UNa2I6 (No. 148), free-standing 2D crystal, 1-layer-thick film
functional: HSE06+D3(BJ)
ionization energy: 7.34 eV

Cs2In2As2O (C2/m), (010) surface, 8.7 Å film
functional: HSE06
ionization energy: 4.11 eV

NaAlI4 (sodium tetraiodoaluminate) (No. 82), (100)-oriented surface, film 14.3 angstroms in thickness
functional: r2SCAN
ionization energy: 6.78 eV

Cd3O2Cl2(001) (No. 14), film 14.9 angstroms in thickness
functional: PBEsol
ionization energy: 6.40 eV

Ca2ZnO3 (Cmc21), (110) surface, 11.2 Å film
functional: r2SCAN
remark: doubtful: the cells may differ in a second way, such as a distortion that only some of them made, so their differences needn't come from the stated change
ionization energy: 3.61 eV

RbK4F5 (C2/m), (100) surface, 11.0 Å film
functional: r2SCAN
ionization energy: 5.67 eV

NbCuO3(010) (No. 2), film 9.0 angstroms in thickness
functional: r2SCAN
ionization energy: 5.34 eV

Na2CrO4 (sodium chromate) (No. 121), (100)-oriented surface, film 11.0 angstroms in thickness
functional: r2SCAN+rVV10
ionization energy: 6.77 eV

YNbO4 (P2/c), (010) surface, 16.2 Å film
functional: HSE06
ionization energy: 8.13 eV

Zn6S5Se(10-10) (No. 157), film 5.7 angstroms in thickness
functional: GAM
ionization energy: 6.16 eV

ZrTeS4 (No. 10), free-standing 2D crystal, 2-layer slab
functional: HSE06+D3
ionization energy: 6.27 eV

Cd5S4Te(100) (No. 119), film 4.2 angstroms in thickness
functional: r2SCAN
ionization energy: 5.51 eV

MgLiFrTe2(100) (No. 119), film 11.5 angstroms in thickness
functional: r2SCAN+D3(BJ)-ATM
remark: doubtful: the cells may differ in a second way, such as a distortion that only some of them made, so their differences needn't come from the stated change
ionization energy: 4.53 eV

Al2Ga3P2Sb3(11-20) (No. 160), film 4.1 angstroms in thickness
functional: LDA
ionization energy: 5.43 eV

YInSe3 (R3c), (11-20) surface, 14.1 Å film
functional: HSE06
ionization energy: 6.41 eV

Ca2Ta2O7 (calcium pyrotantalate) (No. 12), (110)-oriented surface, film 10.9 angstroms in thickness
functional: HSE06
ionization energy: 7.58 eV